Crystal, Case, Functional, Remark, Result
vacuum-separated HfO₂ (110) slab containing 8 cation planes and constructed from the non-centrosymmetric orthorhombic structure (space group Pca2_1), "polar axis c, with 1 HCl taken up on each face per 36 Å² cell", r2SCAN on r2SCAN+rVV10 geometries, not checked against measurements; sensitive to the arrangement of H, unsigned vacuum potential jump ΔV_vac between opposite faces 0.00 eV
"substrate-free Hf₀.₅Zr₀.₅O₂ film 3 cation layers thick, cut parallel to the (101) plane of the tetragonal P42/nmc crystal", "indexed on a 3.6 × 3.6 × 5.2 Å cell, Hf and Zr in alternate planes, with 4 H2O taken up on each face per 45 Å² cell", HSE06 on r2SCAN+rVV10 geometries, not checked against measurements; it may have no barrier to the lower form; sensitive to the arrangement of H; only metastable, "unsigned vacuum potential jump ΔV_vac between opposite faces 0.04 eV; ionization energy shift with respect to the bare film (referenced to the bulk band edge, average of both faces) -1.78 eV"
"substrate-free ZrO₂ film 6 cation layers thick, cut parallel to the (001) plane of the tetragonal P42/nmc crystal", "indexed on a 3.6 × 3.6 × 5.2 Å cell, with 1 H2O taken up on each face per 26 Å² cell", PBEsol on r2SCAN+rVV10 geometries, "not checked against measurements; the film left that phase as it relaxed, and what it became depends on the search; sensitive to the arrangement of H", unsigned vacuum potential jump ΔV_vac between opposite faces 0.00 eV